DFT results

HP1-SiS2 (space group P21/c), at 8 GPa
functional: r2SCAN+D3(BJ)
computed smallest direct gap: 2.525 eV

CsNaLiTaS<sub>4</sub> (space group I-4, No. 82), at 1 GPa
functional: MACE-MPA-0 (machine-learned potential)
atomic volume: 27.6 Å³ per atom

PdSiTe (space group F-43m, No. 216)
functional: PBEsol
D<sub>calc</sub>: 7.041 g/cm3
average nearest-neighbor distance ⟨d<sub>NN</sub>⟩: 2.718 Å
lattice constant a: 6.276 Å
average of the 4 shortest interatomic distances from the Si site: 2.718 Å

Bi<sub>4</sub>O<sub>2</sub>S<sub>2</sub>TeSe (space group Cm, No. 8)
functional: rVV10
directional harmonic mean hole mass ⟨1/m<sub>h</sub>*⟩⁻¹: 0.561 m0
G<sub>Hill</sub>: 11.57 GPa
Hill Young's modulus E<sub>H</sub>: 30.58 GPa
Hill-averaged Poisson ratio: 0.322